## YNiSn (Pnma)
r2SCAN results
unscreened plasma energy of free electrons: 3.53 eV
least unscreened plasma energy over polarisations: 3.12 eV
lowest plasmon: 14.87 eV
sunlight absorbed by an opaque piece: 50 %
daylight through a 10 nm film: 34 %
width of hyperbolic range: 0.00 eV

## Mn6AlGe (P4/mmm)
r2SCAN results
unscreened plasma energy of free electrons: 2.84 eV
lowest plasmon: 16.89 eV
sunlight absorbed by an opaque piece: 45 %
daylight through a 10 nm film: 26 %
width of hyperbolic range: 0.00 eV
mean interband ε2 from 800 to 2500 nm: 36

## ZrRu3B2 (P6/mmm)
r2SCAN results
unscreened plasma energy of free electrons: 5.05 eV
least unscreened plasma energy over polarisations: 4.08 eV
lowest plasmon: 9.92 eV
sunlight absorbed by an opaque piece: 42 %
daylight through a 10 nm film: 21 %
width of hyperbolic range: 0.00 eV

## Li2Mg3Ir2Al (P-4m2)
r2SCAN results
unscreened plasma energy of free electrons: 5.67 eV
least unscreened plasma energy over polarisations: 5.24 eV
lowest plasmon: 6.05 eV
plasmonic quality −ε1/ε2 at 633 nm: 0.70
sunlight absorbed by an opaque piece: 31 %
daylight through a 10 nm film: 30 %

## Y2Ni2Al (C2/c)
r2SCAN results
unscreened plasma energy of free electrons: 2.91 eV
least unscreened plasma energy over polarisations: 2.50 eV
lowest plasmon: 13.86 eV
plasmonic quality −ε1/ε2 at 633 nm: 0.29
sunlight absorbed by an opaque piece: 39 %
daylight through a 10 nm film: 28 %

## ZrTiGe (P-62m)
r2SCAN results
unscreened plasma energy of free electrons: 2.58 eV
least unscreened plasma energy over polarisations: 1.74 eV
lowest plasmon: 17.78 eV
plasmonic quality −ε1/ε2 at 633 nm: 0.22
sunlight absorbed by an opaque piece: 46 %
daylight through a 10 nm film: 32 %

## Ca2TiIr4Si3 (P-4m2)
r2SCAN results
unscreened plasma energy of free electrons: 3.21 eV
least unscreened plasma energy over polarisations: 2.05 eV
lowest plasmon: 18.30 eV
sunlight absorbed by an opaque piece: 50 %
daylight through a 10 nm film: 29 %
width of hyperbolic range: 0.00 eV

## ZrPd7Al2 (I4/mmm)
r2SCAN results
unscreened plasma energy of free electrons: 3.46 eV
least unscreened plasma energy over polarisations: 2.19 eV
lowest plasmon: 8.94 eV
sunlight absorbed by an opaque piece: 42 %
daylight through a 10 nm film: 14 %
width of hyperbolic range: 0.00 eV

## Zr3Ir2PdIn2Al (Amm2)
r2SCAN results
unscreened plasma energy of free electrons: 2.80 eV
least unscreened plasma energy over polarisations: 1.16 eV
lowest plasmon: 14.78 eV
sunlight absorbed by an opaque piece: 45 %
daylight through a 10 nm film: 19 %
width of hyperbolic range: 0.03 eV

## Hf6PdSb2 (P-62m)
r2SCAN results
unscreened plasma energy of free electrons: 3.41 eV
least unscreened plasma energy over polarisations: 1.52 eV
lowest plasmon: 17.93 eV
plasmonic quality −ε1/ε2 at 633 nm: 0.10
sunlight absorbed by an opaque piece: 44 %
daylight through a 10 nm film: 24 %

## Zr2PtGe (P21/m)
r2SCAN results
unscreened plasma energy of free electrons: 3.67 eV
least unscreened plasma energy over polarisations: 2.94 eV
lowest plasmon: 16.47 eV
sunlight absorbed by an opaque piece: 47 %
daylight through a 10 nm film: 30 %
width of hyperbolic range: 0.00 eV

## Hf3PdZn2 (P4mm)
r2SCAN results
unscreened plasma energy of free electrons: 2.85 eV
least unscreened plasma energy over polarisations: 1.52 eV
lowest plasmon: 15.43 eV
sunlight absorbed by an opaque piece: 46 %
daylight through a 10 nm film: 21 %
width of hyperbolic range: 0.00 eV

## Sc4AsSe2 (Cmcm)
r2SCAN results
unscreened plasma energy of free electrons: 2.13 eV
least unscreened plasma energy over polarisations: 1.98 eV
lowest plasmon: 17.41 eV
sunlight absorbed by an opaque piece: 51 %
daylight through a 10 nm film: 42 %
width of hyperbolic range: 0.00 eV

## YGa2Bi (P4/mmm)
r2SCAN results
unscreened plasma energy of free electrons: 5.74 eV
least unscreened plasma energy over polarisations: 5.63 eV
lowest plasmon: 14.18 eV
plasmonic quality −ε1/ε2 at 633 nm: 0.67
sunlight absorbed by an opaque piece: 25 %
daylight through a 10 nm film: 16 %

## V5Mo4Cr (P4/mmm)
r2SCAN results
unscreened plasma energy of free electrons: 6.57 eV
least unscreened plasma energy over polarisations: 5.59 eV
lowest plasmon: 11.21 eV
sunlight absorbed by an opaque piece: 34 %
daylight through a 10 nm film: 14 %
width of hyperbolic range: 0.00 eV

## La4Ir2In5 (P2/m)
r2SCAN results
unscreened plasma energy of free electrons: 3.51 eV
least unscreened plasma energy over polarisations: 3.05 eV
lowest plasmon: 12.17 eV
plasmonic quality −ε1/ε2 at 633 nm: 0.29
sunlight absorbed by an opaque piece: 39 %
daylight through a 10 nm film: 28 %